First-principles data

Q: What does rev-vdW-DF2 give for AlI₃/Al₃Sc(111) (Al/Sc termination, acac precoverage 2.5 × 10¹⁴ cm⁻²) (2.03 nm² cell, acac: acetylacetonate) (remark: this method missed its lab check on clean surfaces; the layer rearranges into a higher form than its reference, and a lower one may exist; an adsorbed state may be short-lived)?
A: The adsorption energy (negative if bound) is -1.57 eV.

Q: What does rev-vdW-DF2 with HSE06 band edges give for a hafnium-for-aluminum substitution (Hf_Al) in ordered In₀.₅Al₀.₅P (P-4m2) (with the pure elements as reservoirs) (remark: not checked against measurements)?
A: The formation energy with Fermi level in mid gap is 0.78 eV and the most stable charge with Fermi level in mid gap is 1 e.

Q: What does rev-vdW-DF2 give for incoming B atom adsorbed on Ir(111) with 21.3 B per nm² already on the surface (1.03 nm² cell) (remark: the search may have missed a lower arrangement of the layer)?
A: The net Bader charge on the adsorbate is -0.06 e, the work function change on adsorption is -0.09 eV and the highest harmonic wavenumber of the adsorbate is 900 cm-1.

Q: What does transition-state theory on r²SCAN+rVV10 give for the reaction Si2H6(g) → SiH3* + SiH3* (dissociative adsorption; SiH3 goes to the Ga atom and SiH3 to the As atom) at two bonded surface atoms (bare Ga and bare As) on adsorbate-free GaAs(111)A in its (2×2) phase (1.66 nm² cell) (remark: this method missed its lab check on barriers)?
A: The log10 of the rate of crossing the barrier in s⁻¹ (from the gas at 1 Torr, per free site, 400 °C) is -8.2, the log10 of the rate of crossing the barrier in s⁻¹ (from the gas at 1 Torr, per free site, 550 °C) is -6.4, the log10 of the rate of crossing the barrier in s⁻¹ (from the gas at 1 Torr, per free site, 700 °C) is -5.1, the log10 of the rate constant of crossing the barrier in s⁻¹ (from the adsorbed state, 400 °C) is -0.4, the log10 of the rate constant of crossing the barrier in s⁻¹ (from the adsorbed state, 550 °C) is 1.8 and the log10 of the rate constant of crossing the barrier in s⁻¹ (from the adsorbed state, 700 °C) is 3.3.

Q: What does DFT-r2SCAN give for H diffusion along the coincidence interface of Mo(110) with N-terminated wurtzite AlN(000-1) (matched at 6:5 surface cells, rotated by 19.5°, AlN strained by 1.4% and -0.6%) (remark: this method missed its lab check; an idealized interface)?
A: The energy of the substitutional H above the most stable state of H there is 0.26 eV and the energy of the interstitial H above the most stable state of H there is 0.00 eV.

Task: estimate the result of a collision-limit estimate on CCSD(T)//PBE0-D3(BJ) for the gas-phase reaction BCl2(O2CH) → BCl2 + O2CH (remark: not checked against measurements; a large T1 diagnostic; the program warned about an electronic state).
Answer: log10 of an upper bound on the high-pressure rate constant in s⁻¹ (200 °C) -41.5, log10 of an upper bound on the high-pressure rate constant in s⁻¹ (300 °C) -31.0 and log10 of an upper bound on the high-pressure rate constant in s⁻¹ (400 °C) -23.6

Q: What does RPBE on rescaled r²SCAN geometries give for the V_Ti–I complex in TiAl₃ (titanium trialuminide) (I4/mmm) (remark: not checked against measurements; the lowest interstitial has a host atom off its site, which may take a high barrier to reach; a lower, broken-up form of the interstitial isn't counted)?
A: The log10 of the vacancies per host atom needed to trap half of the I (100 °C) is -41.4, the log10 of the vacancies per host atom needed to trap half of the I (400 °C) is -23.4 and the log10 of the vacancies per host atom needed to trap half of the I (800 °C) is -15.0.

Q: What does DD-r²SCAN give for a copper-for-silicon substitution (Cu_Si) in zinc-blende silicon carbide (net spin 2 μB at charge +1 and 3 μB at charge 0) (remark: the spin is unsure; such values missed their lab check)?
A: The emission width at 0 K (electron capture at charge +1) is 0.31 eV.

Task: estimate the ωB97M-V/SMD//B3LYP-D4 result for the reaction GeH(GeH₃)(OH)-GeH₃ + NH₂O⁻ (Ge-Ge cleavage, aqueous, Ge cluster model) (3 further explicit waters, etchant at 1 mol/L, associative path) (remark: this method missed its lab check; the change with temperature is unreliable; ωB97M-V's barriers for Ge and SiGe are far above those from measured etch rates).
Answer: Gibbs energy barrier at 80 °C (largest rise from the reactants or any minimum reached first) 82.2 kJ/mol and log10 of the Eyring rate per bond in s⁻¹ (80 °C, 1 mol/L of etchant) 0.7

Task: estimate the TASK on r²SCAN geometries result for diamond (Fd-3m) with Bi on 3.12% of the C sites (5.5×10²¹ cm⁻³) (periodic array of neutral dopants, at the undoped r2SCAN lattice, no spin-orbit coupling) (remark: not checked against measurements; its carriers are neither clearly free nor bound).
Answer: mean energy of the Bi p level in the valence band (above the valence band edge) -1.82 eV, bottom of the Bi p level in the valence band (above the valence band edge) -2.14 eV, top of the Bi p level in the valence band (above the valence band edge) -1.57 eV, filling of the Bi p level in the valence band 100 % and share on Bi of the Bi p level in the valence band 27 %

Task: estimate the PBEsol + Kubo-Greenwood result for randomly placed Sb atoms on Al sites in CuAl2 (I4/mcm) (2.9 per 100 lattice sites, or 4% of the Al sites, atoms at rest, averaged over directions).
Answer: residual resistivity 5.5 μΩ cm and residual resistivity per defect concentration 1.9 μΩ cm per % of sites

Task: estimate the PBEsol ΔSCF on r²SCAN geometries result for F on O's site next to F on O's site in cubic Sc2O3 (Ia-3) (charge -2, atom: F with 3 Sc at 2.04 to 2.19 Å, 1 F at 2.38 Å and 2 O at 2.59 to 2.64 Å, part of the defect) (remark: such values missed their lab check, which had only other elements).
Answer: core-level F 1s binding-energy shift (relative to F on O's site at charge +1) -1.29 eV

Task: estimate the r²SCAN+rVV10 on rev-vdW-DF2 geometries result for an ordered monolayer of the carboxylic acid C19H38O2 (R-COOH → RCOO* + ½ H2, R = octadecyl) on clean Pt(111) (remark: this kind of calculation missed its lab check).
Answer: packing density with the lowest energy per molecule (out of 3.75, 4.28 and 5) 4.28 molecules/nm²

Task: estimate the HSE06 at r²SCAN's lattice result for a sulfur-for-nitrogen substitution next to a carbon-for-nitrogen substitution (S_N–C_N) in 2H-aluminum nitride (charge 0, Cs symmetry, atom: the defect's C, with 4 Al as neighbours).
Answer: single-atom (Einstein) wavenumber (stiffest axis, with all other atoms held) 782 cm-1

Task: estimate the PW6B95-D3(BJ)//ωB97X-D3(BJ) result for the exchange reaction RhF₆(g) + BCl₃(g) → RhClF₅(g) + BCl₂F(g) (remark: not checked against measurements).
Answer: activation enthalpy at 298 K (from separated reactants, quartet path) -69.0 kJ/mol

Q: What does DD-r²SCAN give for a phosphorus-for-silicon substitution (P_Si) in sinoite (disilicon dinitride oxide) (net spin 1 μB at charge 0 and 0 μB at charge -1) (remark: one charge is never the lowest (negative U); it has rearranged away from the named sites; such values missed their lab check)?
A: The vertical emission energy if radiative (electron capture at charge 0) is 0.44 eV, the vertical photoionization energy (electron release from charge -1) is 5.87 eV, the vertical emission energy if radiative (hole capture at charge -1) is 2.17 eV and the vertical photoionization energy (hole release from charge 0) is 7.61 eV.

Q: What does DFT-r2SCAN give for a Zn atom (bonded to 3 O and 1 H; to 4 O without the defect; 1.72 Å from the defect) at an O vacancy holding one H (charge +1; as H on metal; the missing O was bonded to 1 In and 3 Zn; nearest metals Zn at 2.0 Å, Zn at 2.2 Å, In at 2.6 Å, Zn at 2.7 Å and Zn at 3.2 Å) in non-crystalline In-Zn oxide of metal composition In:Zn = 1:5 (remark: not checked against measurements; a learned potential made the glass; without the cell's charged background, about 0.2 eV higher per unit of positive charge; with the core hole its sign may differ)?
A: The initial-state Zn 1s binding-energy shift (relative to its element's mean in the defect-free film) is 0.60 eV and the initial-state Zn 1s binding-energy shift (relative to the same atom without the defect) is 0.45 eV.

Task: estimate the DFT-r2SCAN result for AlSb (F-43m) with Cd replacing 3.12% of the Al atoms (5.4×10²⁰ cm⁻³) (periodic array of neutral dopants, at the undoped r2SCAN+rVV10 lattice) (remark: the same calculation in HSE06 missed its lab check).
Answer: change from spin-orbit coupling in the optical effective mass (undoped host with as many holes in rigid bands) 23 %

Q: What does HSE06 ΔSCF on r²SCAN+rVV10 geometries give for a C atom (in C4H10O2Sb; bonded to 2 H, O and C; one of 2 alike) of the adsorbed product of the step N-H* + Sb(OEt)3 → N-Sb(OEt)2* + EtOH on β-Si3N4(0001) with 6.0 NH2 and 6.0 NH per nm² (coverage 0.67 per nm²) (remark: not checked against measurements; the product may have lower forms; less sure, as electrons probably drifted into a level that the hole pulls down)?
A: The core-level C 1s binding-energy shift (relative to C bonded to 2 H, O and C in gaseous Sb(OEt)3) is -1.71 eV.

Q: What does RPBE//rev-vdW-DF2 give for the reaction SiH2I2* → SiH2I* + I* on Si-terminated C54-TiSi2(111) precovered with 4.4 CH3CH(CH3)O per nm² (1.36 nm² cell) (remark: the surface itself rearranges; the layer rearranges into a lower form than its reference; an adsorbed state may be short-lived; the layer has a lower arrangement that the search missed; counts from the reactant's rearranged layer; the top may be too high, as its layer is in a higher form than the reactant's; the search may have missed a lower arrangement of the layer; getting through the layer probably has a higher barrier; no saddle, and the path may rise further; the reactant is unbound in this method, so this means little)?
A: The energy of the proposed path's top above the adsorbed reactant is 2.36 eV.

Task: estimate the rev-vdW-DF2 result for a 6-atom Ni cluster on bare wurtzite ZnO(10-10) (lowest form found, unreacted with the surface) (remark: the same calculation in r2SCAN+rVV10 missed its lab check; rests on an intact structure that is metastable against reacting with the surface).
Answer: energy to split into adsorbed clusters of 3 and 3 atoms 1.14 eV

Q: What does r²SCAN + harmonic transition-state theory give for He migration by the interstitial mechanism in WSi2 (I4/mmm) (in the fastest direction, within the (001) plane, under 1 bar of He, as if the solution stayed dilute and no compound formed) (remark: not checked against measurements)?
A: The log10 of the permeability in atoms/(m s) (100 °C) is -71.0, the log10 of the permeability in atoms/(m s) (400 °C) is -32.2 and the log10 of the permeability in atoms/(m s) (800 °C) is -14.1.

Task: estimate the DFT-r2SCAN result for V_Ag-mediated Cr_Ag diffusion in 3C-silver (path: the lowest for long-range travel).
Answer: migration barrier 0.67 eV

Q: What does DFT-HSE06 give for the silicon self-interstitial next to substitutional gold (Siᵢ–Au_Si) in diamond cubic silicon (net spin 0 μB at charge +1 and 1 μB at charge 0) (remark: it has rearranged away from the named sites; one charge is never the lowest (negative U); such energies were too low in their lab check)?
A: The vertical photoionization energy (electron release from charge 0) is 0.30 eV and the vertical emission energy if radiative (hole capture at charge 0) is 0.84 eV.